formula; space group; system; method; remark; formation enthalpy [eV]
Ga2Zn2Ca2Sr; R-3m, No. 166; neutral Ga_i, 28-atom cell, from the pure elements; vdW-DF3-opt2; doubtful: it includes the strain energy of another functional's geometry; -0.39
Al8AgNi6Pt; Cmmm, No. 65; neutral Ni_Al (8-fold site), 32-atom cell, from the pure elements; GGA-PBEsol; -; 1.10
CuY2Mg2; C2/c, No. 15; neutral V_Mg, 30-atom cell, from the pure elements; r²SCAN; -; 1.33
Pd4La3; P21/m, No. 11; neutral V_La (7-fold site), 28-atom cell, La-rich; SevenNet-l3i5 (machine-learned potential); -; 2.41
Ba3Hf2MnO9; P-3m1; neutral Li interstitial, 30-atom cell, from the pure elements; GGA-PBEsol; doubtful; 0.66
WTaGe2Si2; P4/mmm, No. 123; neutral Si_Ge, 24-atom cell, from the pure elements; HSE06; doubtful: it includes the strain energy of another functional's geometry; -0.43
Ga2In4Te3Se3; P3m1, No. 156; neutral V_Se (site 3 of 3), 36-atom cell, from the pure elements; r2SCAN+D3(BJ); -; 2.88
Al3Mg9Ba; P-1, No. 2; neutral V_Al (next to 2 Al and 8 Mg), 26-atom cell, from the pure elements; GGA-PBEsol; doubtful; 0.83